Simulation summary

Q: What does AM05 give for the (001) facet of dimagnesium tricarbide (space group Pnnm) (d_slab = 5.6 Å) (remark: doubtful: it includes the strain energy of another functional's geometry)?
A: The surface energy σ is 1.15 J m-2.

Q: What does LDA give for the (11-20) facet of KZnP (space group P-6m2) (d_slab = 6.0 Å)?
A: The surface energy σ is 0.83 J m-2.

Q: What does HSE06 give for the (100) facet of Rb₂CuAuCl₂Br₄ (space group I4/mmm) (d_slab = 3.7 Å) (remark: doubtful: it includes the strain energy of another functional's geometry)?
A: The surface energy σ is 0.10 J m-2.

Q: What does MACE-MPA-0 (machine-learned potential) give for the (110) facet of Y₃Cu₄Zn₂ (space group C2/m) (d_slab = 11.6 Å)?
A: The surface energy σ is 1.08 J m-2.

Q: What does mBEEF give for the (110) facet of Hf₂CN (space group P4/nmm) (d_slab = 4.6 Å) (remark: doubtful: it includes the strain energy of another functional's geometry)?
A: The surface energy σ is 1.70 J m-2.

Task: estimate the r2SCAN result for the (001) facet of MgHf₂S₄ (space group C2/m) (d_slab = 11.0 Å).
Answer: surface energy σ 1.75 J m-2

Task: estimate the vdW-DF-C09 result for the (010) facet of laurionite-type HPbOI (d_slab = 10.4 Å) (remark: doubtful: it includes the strain energy of another functional's geometry).
Answer: surface energy σ 0.47 J m-2

Q: What does PBEsol give for the (010) facet of Cs₂Cd₂OSe₂ (space group C2/m) (d_slab = 6.5 Å)?
A: The surface energy σ is 0.38 J m-2.

Q: What does PET-OMAD-S (machine-learned potential) give for the (101) facet of Tl₂WBr₆ (space group I4/m) (d_slab = 11.7 Å)?
A: The surface energy σ is 0.07 J m-2.

Task: estimate the optB88-vdW result for the (110) surface of NbW4 (space group C2/m) (12.7 Å film) (remark: doubtful: it includes the strain energy of another functional's geometry).
Answer: surface energy σ 3.60 J m-2

Task: estimate the r2SCAN+SOC result for the (100) facet of Ag₅Al₃ (space group C2/m) (d_slab = 4.6 Å) (remark: doubtful: it includes the strain energy of another functional's geometry).
Answer: surface energy σ 0.96 J m-2

Task: estimate the r2SCAN+D4 result for the (100) facet of AgHg₂BSe₄ (space group I-4) (d_slab = 11.5 Å) (remark: doubtful: it includes the strain energy of another functional's geometry).
Answer: surface energy σ 0.53 J m-2

Q: What does HISS give for the (100) facet of Mg₂Sn₂GeO₈ (space group C2/m) (d_slab = 5.0 Å) (remark: doubtful: it includes the strain energy of another functional's geometry)?
A: The surface energy σ is 0.62 J m-2.

Task: estimate the LDA result for the (100) facet of BaAg₂Zn₂ (space group I4/mmm) (d_slab = 9.4 Å) (remark: doubtful: it includes the strain energy of another functional's geometry).
Answer: surface energy σ 0.78 J m-2

Q: What does r2SCAN give for the (110) facet of NbPdSi (space group Pnma) (d_slab = 9.7 Å)?
A: The surface energy σ is 2.34 J m-2.

Q: What does HSE06 give for the (100) facet of vanadium(IV) oxide (space group I4/m) (d_slab = 15.0 Å) (remark: doubtful: it includes the strain energy of another functional's geometry)?
A: The surface energy σ is 0.47 J m-2.

Task: estimate the PBEsol result for the (010) facet of Ca₂Pd₂Ga (space group C2/c) (d_slab = 5.6 Å).
Answer: surface energy σ 1.08 J m-2

Task: estimate the BEEF-vdW result for the (100) facet of YPdBC (space group P4/nmm) (d_slab = 7.4 Å) (remark: doubtful: it includes the strain energy of another functional's geometry).
Answer: surface energy σ 1.69 J m-2

Task: estimate the HSE06 result for the (010) facet of Zr₄Co (space group Ibam) (d_slab = 6.3 Å) (remark: doubtful: it includes the strain energy of another functional's geometry).
Answer: surface energy σ 1.65 J m-2

Q: What does HSE06 give for the (11-20) facet of LaIrGe (space group P6₃/mmc) (d_slab = 4.3 Å) (remark: doubtful: it includes the strain energy of another functional's geometry)?
A: The surface energy σ is 1.15 J m-2.

Task: estimate the PBEsol+D3(BJ) result for the (110) facet of Mg₂SSe (space group I-42d) (d_slab = 10.2 Å).
Answer: surface energy σ 0.79 J m-2

Q: What does LDA give for the (100) facet of tetragonal thallium monosulfide (space group I4/mcm) (d_slab = 11.5 Å) (remark: doubtful: it includes the strain energy of another functional's geometry)?
A: The surface energy σ is 0.30 J m-2.

Q: What does PBEsol give for the (110) facet of Y₂NiZn (space group Fm-3m) (d_slab = 7.3 Å)?
A: The surface energy σ is 1.20 J m-2.

Q: What does r2SCAN+rVV10 give for the (10-10) surface of Hf2Ni4ZnAl (space group P-3m1) (10.5 Å film) (remark: doubtful: it includes the strain energy of another functional's geometry)?
A: The surface energy σ is 2.86 J m-2.

Q: What does r2SCAN give for the (11-20) surface of SrPdNiZn (space group R3m) (6.4 Å film)?
A: The surface energy σ is 1.12 J m-2.

Task: estimate the EAM (force field) result for the (100) surface of TaCoNi2 (space group I-4m2) (9.1 Å film).
Answer: surface energy σ 2.15 J m-2

Task: estimate the PBEsol result for the (110) facet of Tl₂Cu₂SnSe₄ (space group Fmm2) (d_slab = 12.0 Å).
Answer: surface energy σ 0.18 J m-2

Q: What does HISS give for the (001) facet of barium titanium oxide (space group C2/c) (d_slab = 5.9 Å) (remark: doubtful: it includes the strain energy of another functional's geometry)?
A: The surface energy σ is 0.57 J m-2.

Task: estimate the PBEsol result for the (110) facet of MnIrCoAl (space group F-43m) (d_slab = 4.1 Å).
Answer: surface energy σ 2.50 J m-2

Q: What does LDA give for the (100) facet of CaMg₂Cu₄ (space group I4/mmm) (d_slab = 13.1 Å) (remark: doubtful: it includes the strain energy of another functional's geometry)?
A: The surface energy σ is 1.31 J m-2.

Task: estimate the PBEsol result for the (001) surface of Mg8AuAl2 (space group Immm) (14.3 Å film).
Answer: surface energy σ 0.76 J m-2

Task: estimate the optPBE-vdW result for the (11-20) facet of CsY₂TlSe₄ (space group P-6m2) (d_slab = 10.3 Å) (remark: doubtful: it includes the strain energy of another functional's geometry).
Answer: surface energy σ 0.61 J m-2